Computed values

hexagonal La2O3 (P-3m1), Si on La's site next to interstitial O, charge 0, spin 1/2, about C1 symmetry, nucleus: La with 7 O at 2.37 to 2.72 Å, 2.49 Å from the atom with the most spin
functional: PBEsol on HSE06 geometries
remark: this charge is never the stable one; the isotropic part lacks core polarization
isotropic HFCC for lanthanum-139: 63.2 MHz
¹³⁹La dipolar hyperfine term A_dip (A∥ = A_iso + 2A_dip): 31.3 MHz